{"formula": "VMoSi", "sg": "#46", "case": "at the lattice parameters of TiMoSi", "xc": "DFT-r2SCAN", "density of states within about 0.2 eV of the Fermi level [states/eV per atom]": 0.906, "Drude plasma energy (mean over directions) [eV]": 3.343, "resistivity times mean free path, ρλ (mean over directions) [10⁻¹⁶ Ω m²]": 13.06}